reaction RuO(cymene)* → Ru(cymene)* + O* on Ru(10-15), cymene: p-cymene by optB88-vdW//rev-vdW-DF2 (remark: this method puts whole depositions too far uphill; a bond is so stretched that an adsorbate may be little more than its pieces) → reaction energy (each species adsorbed separately) -0.64 eV
amorphous oxide with a metal composition of In:Ga:Zn = 1:2:1, O atom (bonded to 1 In, 1 Ga and 1 Zn; 3.32 Å from the defect) at interstitial H (charge +1; as a hydroxyl; nearest metals Ga at 2.3 Å, Zn at 2.4 Å, Ga at 2.5 Å, Zn at 2.7 Å and Ga at 2.9 Å) by DFT-r2SCAN (remark: not checked against measurements; a learned potential made the glass; without the cell's charged background, about 0.2 eV higher per unit of positive charge; with the core hole its sign may differ) → initial-state O 1s binding-energy shift (relative to its element's mean in the defect-free film) -0.27 eV, initial-state O 1s binding-energy shift (relative to the same atom without the defect) 0.13 eV
amorphous InGaZnO4 with a low mass density of 5.24 g cm⁻³, Zn atom (neighbours O at 1.93, 1.95 and 1.99 Å; H at 1.72 Å; nearest metal Zn at 2.85 Å; 1.72 Å from the defect) at an O vacancy holding one H (charge -1; as H on metal; the missing O was bonded to 2 In and 2 Zn; nearest metals Zn at 2.1 Å, In at 2.2 Å, In at 2.3 Å, Zn at 2.3 Å and Ga at 3.4 Å) by LAK on r2SCAN geometries (remark: such values missed their lab check; a learned potential made the glass; it may ionize in a larger cell; metals trap two of the electrons, and in HSE06 such forms are almost never as stable as charge +1) → quadrupole coupling C_Q of ⁶⁷Zn 16.6 MHz, field-gradient asymmetry η 0.81
periclase (magnesium oxide), yttrium-on-magnesium substitution, charge +1, atom: Mg with 6 O at 2.05 to 2.16 Å, 3.1 Å from the defect by DFT-r2SCAN → Bader charge of Mg (ground state) 1.67 e, change in the Bader charge of Mg (from the perfect crystal) 0.00 e
a stack of HfO2/SiO2 on Si(001), interface 2, the first interface of SiO2 with HfO2 by DFT-r2SCAN (remark: one small model of the interface; the same calculation in HSE06 missed its lab check) → valence band offset (VBM of amorphous SiO2 less that of amorphous HfO2) -0.23 eV, conduction band offset (CBM of amorphous HfO2 less that of amorphous SiO2) -1.69 eV
aqueous cleavage of the Si-O bond of Si(OH)2-O in the ring Si(OH)2O(Si(OH)2O) (a cluster model of strained SiO2) by OH⁻, associative attack at 1 molar etchant, with 3 more water molecules included explicitly by B3LYP-D4/C-PCM (remark: this method missed its lab check) → Gibbs energy rise at 25 °C (between the two points that set ωB97M-V's barrier) 49.8 kJ/mol
gaseous AlMe2, name: dimethylaluminium by binary-encounter-Bethe (BEB) theory on Hartree-Fock orbitals with an ωB97M-V threshold (remark: not checked against measurements) → electron-impact ionization rate coefficient (Maxwellian electrons, kT = 2 eV) 9.1e-16 m³/s, electron-impact ionization rate coefficient (Maxwellian electrons, kT = 3 eV) 4.4e-15 m³/s, electron-impact ionization rate coefficient (Maxwellian electrons, kT = 5 eV) 2e-14 m³/s, electron-impact ionization rate coefficient (Maxwellian electrons, kT = 10 eV) 8.3e-14 m³/s
clean Si(001)-(2×1), reaction SiH2Cl2(g) → SiHCl2* + H* (dissociative adsorption; SiHCl2 goes to the As atom and H to the Si atom) at the two atoms of one dimer (bare Si and bare As), lateral cell area of 2.36 nm² by transition-state theory on HSE06-D3(BJ)//r2SCAN+rVV10 (remark: r2SCAN+rVV10 missed its lab check on barriers; its electronic state is in doubt) → log10 of the rate of crossing the barrier in s⁻¹ (from the gas at 1 Torr, per free site, 400 °C) -0.4, log10 of the rate of crossing the barrier in s⁻¹ (from the gas at 1 Torr, per free site, 600 °C) 0.1, log10 of the rate of crossing the barrier in s⁻¹ (from the gas at 1 Torr, per free site, 800 °C) 0.4, log10 of the rate of crossing the barrier in s⁻¹ (from the gas at 1 Torr, per free site, 1000 °C) 0.7, log10 of the rate constant of crossing the barrier in s⁻¹ (from the adsorbed state, 400 °C) 5.8, log10 of the rate constant of crossing the barrier in s⁻¹ (from the adsorbed state, 600 °C) 7.1
gas-phase dissociation Se(NH2)(NEtMe)⁺ → Se(NEtMe) + NH2⁺ by ωB97M-V//ωB97X-D3(BJ) (remark: not checked against measurements; the ion is at best metastable) → dissociation energy at 0 K 6.00 eV
gaseous formic acid (HCOOH), O atom (bonded to C), isolated molecule by PBEsol ΔSCF on r2SCAN+rVV10 geometries → core-level O 1s binding energy (from the vacuum level, calibrated to one measured line) 538.96 eV, core-level O 1s binding-energy shift (relative to O bonded to 2 H in gaseous H2O) -0.94 eV
amorphous HfO2 with 6.7×10¹⁴ OH/cm², 1-hexyne adsorbed, slab cell with a surface area of 1.19 nm² by optB88-vdW//r2SCAN+rVV10 (remark: not checked against measurements; one patch of a glass that a learned potential made) → molecular adsorption energy (negative if bound) -1.09 eV
surface step Si3H8(ads) → SiH3SiHSiH3(ads) + H(ads) on CsCl-structured RuSi(110) with mixed Ru/Si termination by rev-vdW-DF2 (remark: not checked against measurements; an adsorbate has partly split; a bond is so stretched that an adsorbate may be little more than its pieces) → reaction energy (each species adsorbed separately) 0.35 eV
subsurface interstitial H under the Si-terminated tetragonal WSi2(112) surface, the most weakly bound atom of an adsorbed layer of 9.7 H atoms/nm² (8 per cell), with the others left on the surface, most stable site 2.15 to 4.3 Å deep by rev-vdW-DF2 → vibrational frequency of H in the fixed host (lowest of three modes) 958 cm⁻¹, vibrational frequency of H in the fixed host (middle of three modes) 1029 cm⁻¹, vibrational frequency of H in the fixed host (highest of three modes) 1338 cm⁻¹
gaseous TiHF, name: fluorohydridotitanium by CCSD(T)//ωB97X-D3(BJ) (remark: not checked against measurements; a ground state's spin is unsure) → adiabatic electron affinity 0.75 eV, anion vertical detachment energy 0.79 eV
gas-phase dissociative ionization e⁻ + Si(NEt2)(OMe)2 → Si(OMe)2 + NEt2⁺ (rearranged) + 2 e⁻ by PBE0-D3(BJ)//ωB97X-D3(BJ) (remark: not checked against measurements) → thermochemical threshold energy at 0 K 7.10 eV
second transition state in the aqueous cleavage of the Si-Si bond of Si(OH)F2-SiH3 (a cluster model of silicon) by water, 3 further explicit waters, in pure water, associative path; at this point: Si-Si breaks and 3 H transfers by ωB97M-V/SMD//B3LYP-D4 → Si-Si Wiberg bond order (bond to the leaving group) 0.18, intrinsic atomic orbital charge on the central Si 2.00 e, intrinsic atomic orbital charge on the leaving Si -0.27 e
NH2O⁻-induced splitting of the Si–N bond of the water-solvated silicon nitride cluster Si(OH)3-N(SiH3)2, associative attack at 1 molar etchant, with 3 more water molecules included explicitly by LC-ωPBE-D3(BJ)/SMD//B3LYP-D4 (remark: this method missed its lab check; the change with temperature is unreliable; ωB97M-V's Si-N barriers are far below those from measured etch rates) → log10 of the Eyring rate per bond in s⁻¹ (80 °C, 1 mol/L of etchant) 0.8
ring-opening step cyclo[CCCCCH(O)CH]* -> CCHCH(O)CCC* on the Mo(110) surface by RPBE//rev-vdW-DF2 (remark: not checked against measurements) → reaction energy (each species adsorbed separately) -0.87 eV
the reaction HCl* → Cl* + H* on Ni/Si-terminated NiSi(111) precovered with 3.5 Cl per nm², 1.16 nm² cell by harmonic transition-state theory on RPBE//rev-vdW-DF2 (remark: the reactant is unbound in this method, so this means little) → log10 of the forward rate constant in s⁻¹ (200 °C) 7.5, log10 of the forward rate constant in s⁻¹ (300 °C) 8.2, log10 of the forward rate constant in s⁻¹ (400 °C) 8.8
gaseous Si2H5Cl, name: chlorodisilane by ωB97M-V//ωB97X-D3(BJ) → change in the cation's energy on relaxing from the neutral's geometry -0.79 eV
Rh(CH3)F5(ads) on Rh(111) by rev-vdW-DF2 (remark: some starts fell apart, so it may be short-lived) → shortest bond from adsorbate F to surface Rh 1.99 Å, Rh-C bond length within the adsorbate 2.02 Å, longest Rh-F bond length within the adsorbate 2.27 Å
bare NiAl(110), O atom (bonded to C, and to Al of the surface; one of 2 alike) of intact adsorbed Cr(CO)6, coverage 1.08 per nm² by PBEsol ΔSCF on r2SCAN+rVV10 geometries (remark: not checked against measurements; at best metastable, as a reacted form is lower) → core-level O 1s binding-energy shift (relative to O bonded to C in gaseous Cr(CO)6, after adding the adsorbate-free surface's work function) -3.32 eV
electron-induced loss of a singly charged fluorine cation from gas-phase SnF2(OH) leaving neutral SnF(OH) and 2 free electrons by r2SCAN-D4//ωB97X-D3(BJ) (remark: not checked against measurements) → thermochemical threshold energy at 0 K 20.42 eV
amorphous Si3N4 with 4.3 NH2 and 4.3 NH per nm², reaction RuO4 → RuO4* (in which the surface's Si-N bond parts) at a full inhibitor layer of benzenethiol (bound by PhSH + NH2* → C6H5S* + NH3; 3.4 per nm²), less one molecule per cell,, 1.16 nm² cell by optB88-vdW//r2SCAN+rVV10 (remark: not checked against measurements; a higher saddle may lie on the way; from a constrained structure, not a true saddle; its edge-sharing tetrahedra may be unusually reactive; one patch of a glass that a learned potential made; the slab has a lower form) → transition-state energy (relative to the separated reactants) 2.11 eV, activation barrier (from the adsorbed state) 2.71 eV, shift of the transition-state energy by the inhibitor (inhibited less uninhibited surface, each at its best site) 1.93 eV